According to r²SCAN ΔSCF on HSE06 geometries, the mean line of the regular Al atoms inside the amorphous Al2O3 in a stack of Al2O3 film on the Al0.25Ga0.75N(0001) substrate (remark: one small model of the interface; the glass has partly ordered; the frozen core made Al's shifts 12% off in test molecules; includes this model's interface dipole) has an Al 2p chemical shift from the average binding energy in the bulk-like region of the Al0.25Ga0.75N of 1.30 eV.
At the r²SCAN ΔSCF on HSE06 geometries level, an Al atom (bonded to 5 O at 1.75 to 2.18 Å; 0.1 Å into the amorphous InGaZnO4 from the interface) in a stack of amorphous Al2O3 on an amorphous InGaZnO4 substrate (remark: atoms' shifts narrowly missed their lab check; one small model of the interface; the frozen core made Al's shifts 12% off in test molecules; the band offset between the layers probably has the wrong sign) shows a ΔBE(Al 2p) vs. the amorphous Al2O3 interior mean of -0.97 eV.
According to LAK ΔSCF on r²SCAN geometries, an Al atom (bonded to 5 O at 1.74 to 2.14 Å; 5.4 Å into the amorphous Al2O3 from the electrode's outer plane) in a stack of sandwich of non-crystalline Al2O3 between TaN(001) slabs (oxygen content raised by 4.8 atoms per nm²) (remark: atoms' shifts narrowly missed their lab check; one small model of the interface; the stack has a lower, rebuilt form; the shift's zero is unsure by a few tenths of an eV; the frozen core made Al's shifts 12% off in test molecules) has an Al 2p binding energy shift relative to the average in amorphous Al2O3 at 3 to 5.5 Å from the metal of 0.64 eV.
At the HSE06 ΔSCF level, an Al atom (bonded to 4 O at 1.71 to 1.81 Å; 3.6 Å from the defect's centre; 0.3 Å into the amorphous Al2O3 from the interface) at interstitial H (charge -1; 1.5 Å into the amorphous Al2O3 from the interface) in a stack of amorphous Al2O3 on an amorphous SiO2 substrate (remark: atoms' shifts narrowly missed their lab check; one small model of the interface; the frozen core made Al's shifts 12% off in test molecules) shows an Al 2p BE shift vs. the same atom without the defect of -0.78 eV.
At the PBEsol ΔSCF on r²SCAN geometries level, an Al atom (bonded to 4 O at 1.80 to 1.96 Å and 2 Mo at 2.70 to 2.78 Å; 1.6 Å from the defect's centre; 2.4 Å into the amorphous Al2O3 from the electrode's outer plane) at an O vacancy (1.2 Å outside the electrode's outer plane) in a stack of amorphous Al2O3 between Mo(110) electrodes with 6.2 more O per nm² (remark: atoms' shifts narrowly missed their lab check; one small model of the interface; the stack has a lower, rebuilt form; the shift's zero is unsure by a few tenths of an eV; the frozen core made Al's shifts 12% off in test molecules) shows an Al 2p core-level shift (CLS) referenced to the average binding energy 3 to 5.5 Å from the metal in amorphous Al2O3 with the defect absent of -1.47 eV, an initial-state term of ΔEB(Al 2p) relative to the mean EB at 3–5.5 Å from the metal in defect-free amorphous Al2O3 of -0.49 eV and a final-state relaxation contribution to the Al 2p BE shift relative to the average for atoms 3 to 5.5 Å from the metal in pristine amorphous Al2O3 of -0.98 eV.
According to PBEsol ΔSCF on HSE06 geometries, an Al atom (bonded to 6 O at 1.81 to 2.02 Å; 2.1 Å into the amorphous Al2O3 from the interface) in a stack of amorphous Al2O3 on amorphous InGaZn4O7 (remark: atoms' shifts narrowly missed their lab check; one small model of the interface; the frozen core made Al's shifts 12% off in test molecules) has a ΔBE(Al 2p) vs. the amorphous Al2O3 interior mean of -0.45 eV, an initial-state component of the aluminum 2p chemical shift from the mean peak position inside the amorphous Al2O3 of -0.28 eV and a final-state part of the Al 2p CLS (vs. a-Al2O3 interior mean) of -0.17 eV.
According to r²SCAN ΔSCF, an Al atom (bonded to 6 O at 1.84 to 2.18 Å; 4.1 Å into the amorphous Al2O3 from the electrode's outer plane) in a stack of amorphous Al2O3 layer between (001)-oriented TiN electrodes (remark: atoms' shifts narrowly missed their lab check; one small model of the interface; the stack has a lower, rebuilt form; the shift's zero is unsure by a few tenths of an eV; the frozen core made Al's shifts 12% off in test molecules) has an Al 2p binding energy shift relative to the average in amorphous Al2O3 at 3 to 5.5 Å from the metal of 0.44 eV.
According to r²SCAN ΔSCF on HSE06 geometries, an Al atom (bonded to 6 O at 1.85 to 2.02 Å; at the interface) in a stack of amorphous Al2O3 on β-Ga2O3(-201) (remark: atoms' shifts narrowly missed their lab check; one small model of the interface; the glass has partly ordered; the frozen core made Al's shifts 12% off in test molecules) has a ΔBE(Al 2p) vs. the amorphous Al2O3 interior mean of 0.40 eV.